At the r²SCAN level, the (110) surface of AgSiF5 (C2/c) (ending in 2 F over Si, from the bulk band edges) shows an ionization energy of 7.72 eV. At the r²SCAN level, CuAu-ordered GaAlN2(1 1 2) surface (P-4m2) (GaAlN2 termination above GaAlN2, from the bulk band edges) shows an ionization energy of 6.19 eV. According to HSE, the (010) surface of Ba2RuOF6 (Cc) (ending in F over F and Ba, from the bulk band edges) has an ionization energy of 5.90 eV. At the r2SCAN+rVV10 level, Bi5Ga3Cl12(0001) surface (R-3c) (Bi termination above 3 Cl, from the bulk band edges) shows an ionization energy of 6.56 eV. According to r2SCAN+rVV10, Ba3Al3P5(0001) surface (R-3c) (3 Ba termination above 3 P, from the bulk band edges) has an ionization energy of 3.10 eV. At the r2SCAN+rVV10 level, HgCdS2(0 1 0) surface (Pmn21) (half a layer of HgS termination above CdS, from the bulk band edges) shows an ionization energy of 6.46 eV. According to HSE, the (001) surface of AgBi3S5 (C2/m) (ending in half a plane of Ag over S, from the bulk band edges) has an ionization energy of 5.23 eV. According to r²SCAN, LiNb13O33(0 0 1) surface (C2/m) (half a layer of LiO2 termination above Nb, from the bulk band edges) has an ionization energy of 4.99 eV. At the r²SCAN level, Sr2IrO5(1 0 0) surface (Pnma) (half a layer of O termination above Sr, O and SrIrO2, from the bulk band edges) shows an ionization energy of 4.78 eV. At the r²SCAN level, CaBi2PdO6(10-14) surface (R3) (O termination above O, O and 2 Bi, from the bulk band edges) shows an ionization energy of 5.97 eV. According to r²SCAN, Ag2GeSeS2(0 1 0) surface (Cmc21) (Ag2Se termination above Ge, from the bulk band edges) has an ionization energy of 5.71 eV. According to HSE, ZrAuIn(3 1 1) surface (F-43m) (half a layer of Au termination above Zr, from the bulk band edges) has an ionization energy of 3.88 eV. At the HSE level, ScNbCo2Bi2(0 0 1) surface (Pmn21) (Co termination above NbBi, from the bulk band edges) shows an ionization energy of 3.89 eV. At the HSE level, the (102) surface of SrZnAsF (P4/nmm) (ending in ZnF over As, from the bulk band edges) shows an ionization energy of 3.91 eV. According to r²SCAN, Ba2(NO3)(OH)3(10-11) surface (P-62m) (half a layer of OH termination above Ba, from the bulk band edges) has an ionization energy of 5.17 eV. According to r2SCAN+rVV10, Ba2Ge2Te5(1 0 0) surface (Pna21) (2 Te termination above Ba, from the bulk band edges) has an ionization energy of 4.40 eV.